Simulation summary

Compound & Symmetry & Method & Remark & Result \\
\hline
Li2PtPoO6 & Pnn2 & r2SCAN shifted to the HSE06 gap & - & calculated blueshift of the absorption onset from the bandgap 0.26 eV; direct-transition absorption onset at α = 10 × 10⁴ cm⁻¹ 2.25 eV; linear absorption coefficient (direct transitions, 589 nm) 5.3 per μm; ideal solar cell efficiency for a 0.5 μm thick absorber with direct absorption only 20.7 % \\
PtSi4P4 & P1 & r²SCAN & - & r2SCAN band gap without spin-orbit coupling 0.06 eV \\
Cs3WCl8 & Cmc21 & r2SCAN+U+rVV10 & - & mean atomic volume 32.2 Å^3/atom \\
AcCl3 & P63/m & HSE06 & - & calculated energy band gap 6.37 eV \\
Yb2Co3O8 & C2 & r2SCAN+U & - & total magnetic moment per atom 0.23 μB/atom \\
LiAuSb & F-43m & r²SCAN & - & L* 72; a* 29; yellowness (b*) 49; colour coordinate C* (CIELAB) 57 \\
LiCoRhF6 & P42nm & r2SCAN+U & - & average electron effective mass 4.50 m0 \\
Ni2RuIrAl4 & R-3m & r²SCAN & - & average Bader charge of Ni -0.97 e; average Bader charge of Ru -2.98 e; average Bader charge of Ir -3.38 e; average Bader charge of Al 2.08 e \\
Li3BaReN3 & R-3 & r²SCAN & - & hole effective mass in the ab plane 0.95 m0; effective mass of holes in the c direction 5.5 m0 \\
CsIn5Br6 & C2/m & HSE06 & - & calculated minimum direct band gap 2.25 eV; calculated Eg (with SOC) 2.09 eV \\
A-site-ordered perovskite YCu3Mn4O12 & - & r2SCAN+U & metallic, and in good metals electrons carry most of the heat & B/G ratio 2.04; compressional wave velocity 7.79 km s⁻¹; shear sound velocity 4.24 km s⁻¹; Debye sound velocity vD 4.73 km s⁻¹; ΘD 664 K; minimum lattice thermal conductivity 2.0 W/m·K \\
CsCuBrF2 & Cmcm & r²SCAN & - & nearest-neighbour Cu–F distance 1.81 Å; nearest-neighbour Cu–Br distance 2.82 Å; nearest-neighbour Cs–F distance 2.97 Å \\
NaLi2TaSe4 & P-42m & r2SCAN+rVV10 & - & nearest-neighbour Ta–Se distance 2.40 Å; nearest-neighbour Li–Se distance 2.59 Å; nearest-neighbour Na–Se distance 2.93 Å \\
C12H12CuN2O6S & C2/c & r2SCAN+rVV10 & - & Vzz(N) -5.64 ×10²¹ V/m²; ηQ(N) 0.04; abs(CQ) for N 2.79 MHz; position of the highest-frequency peak in the nitrogen NQR spectrum 2.12 MHz; Vzz(Cu) -11.9 ×10²¹ V/m²; ηQ(Cu) 0.02 \\
BaGa2ZrCl8 & P2/m & r2SCAN+rVV10 & - & in-plane electron effective mass 3.4 m0; electron DOS mass mde 4.0 m0; effective density of states for electrons at T = 300 K 2e+20 per cm³; energy separation to the next conduction band 0.08 eV; hole effective mass mp* 1.2 m0; mh* (∥ layers) 0.94 m0 \\
BaSrZnSe3 & Pnma & r2SCAN+rVV10 & - & mean Bader atomic volume of barium 27.3 Å^3; mean Bader atomic volume of strontium 19.5 Å^3; mean Bader atomic volume of zinc 14.3 Å^3; mean Bader atomic volume of selenium 35.4 Å^3 \\
La2Pt6AlGe & C2/m & r²SCAN & - & average imaginary part of the interband relative permittivity (800–2500 nm) 37 \\
CsLiPbF6 & P312 & r²SCAN & - & F 2p orbital occupancy per atom 5.6; VBM-referenced center of mass of the occupied F 2p partial DOS -0.90 eV \\
Ba3MgO & Pm-3m & r2SCAN+rVV10 & - & mean atomic volume 34.5 Å^3/atom \\
Mg2PdAl3 & P63/mmc & r²SCAN & - & Vzz(Mg) 0.16 ×10²¹ V/m²; ηQ(Mg) 0.00; abs(CQ) for Mg 0.757 MHz; position of the highest-frequency peak in the magnesium NQR spectrum 0.227 MHz; Vzz(Pd) -4.51 ×10²¹ V/m²; ηQ(Pd) 0.00 \\
Sr2ZnSi & P21/m & r²SCAN & - & elastic modulus c11 55.8 GPa; elastic modulus c12 22.6 GPa; elastic modulus c13 16.5 GPa; elastic modulus c22 79.4 GPa; elastic modulus c23 25.7 GPa; elastic modulus c33 58.3 GPa \\
MoRh5Pt6 & Immm & r²SCAN & - & calculated Eg (with SOC) 0.00 eV \\
Ag3Au & I4/mmm & r²SCAN & metallic, and in good metals electrons carry most of the heat & electronic part of the thermal conductivity at 300 K derived from the electrical resistivity via the W–F law 290 W/m·K; B/G ratio 3.84; compressional wave velocity 3.52 km s⁻¹; shear sound velocity 1.55 km s⁻¹; Debye sound velocity vD 1.75 km s⁻¹; ΘD 201 K; minimum lattice thermal conductivity 0.55 W/m·K \\
Cd5Te4Se & P3m1 & r2SCAN+rVV10 & - & ∂Eg/∂p 24.9 meV/GPa; calculated ∂Eg/∂(ln V) -1.10 eV; calculated V(∂Eg^dir/∂V) -1.10 eV; hydrostatic bulk modulus 44.1 GPa \\
C9H13N5O5 & P21 & r2SCAN+rVV10 shifted to the HSE06 gap & - & direct-transition absorption onset at α = 1 × 10⁴ cm⁻¹ 3.60 eV; calculated blueshift of the absorption onset from the bandgap 0.02 eV; direct-transition absorption onset at α = 10 × 10⁴ cm⁻¹ 4.22 eV; linear absorption coefficient (direct transitions, 589 nm) 0.00 per μm; ideal solar cell efficiency for a 0.5 μm thick absorber with direct absorption only 0.6 % \\
Ca(OH)I·4H2O & P-1 & r2SCAN+rVV10 & - & abs(CQ) for I 133 MHz; position of the highest-frequency peak in the iodine NQR spectrum 35.9 MHz \\
BaMg2Ag & R3m & r²SCAN & - & ratio of absorption cross-section to particle volume for a small sphere suspended in water at wavelengths of 400 to 700 nm 33 μm²/μm³; ratio of absorption cross-section to particle volume for a small sphere suspended in water at wavelengths of 700 to 1350 nm 6.0 μm²/μm³ \\
Li4Au5 & I4/mmm & r²SCAN & - & interband contribution to ε2 at 0.5 eV 41; interband contribution to ε2 at 0.75 eV 97; interband contribution to ε2 at 1 eV 39; interband contribution to ε2 at 1.25 eV 28; interband contribution to ε2 at 1.5 eV 25; interband contribution to ε2 at 2 eV 13 \\
MgMnRhCu & I-4m2 & r²SCAN & metallic, and in good metals electrons carry most of the heat & B/G ratio 2.46; compressional wave velocity 5.12 km s⁻¹; shear sound velocity 2.63 km s⁻¹; Debye sound velocity vD 2.94 km s⁻¹; ΘD 363 K; minimum lattice thermal conductivity 0.99 W/m·K \\
Y3CuAl3Ge2 & P-62m & r²SCAN & - & real part of the dielectric constant at a wavelength of 633 nm 1.6; imaginary part of the dielectric function at 633 nm 27 \\
BiPtTe & P3m1 & r2SCAN+rVV10 & - & interband contribution to ε2 at 0.5 eV 37; interband contribution to ε2 at 0.75 eV 25; interband contribution to ε2 at 1 eV 24; interband contribution to ε2 at 1.25 eV 21; interband contribution to ε2 at 1.5 eV 25; interband contribution to ε2 at 2 eV 24 \\
Na3Er2TmO6 & C2/m & r2SCAN shifted to the HSE06 gap & - & refractive index in the long-wavelength limit 1.80; high-frequency dielectric constant ε∞ 3.24; real part of the complex refractive index at 589 nm 1.83; Δn (long-wavelength limit) 0.088; birefringence Δn at 589 nm 0.093; Abbe's number 43 \\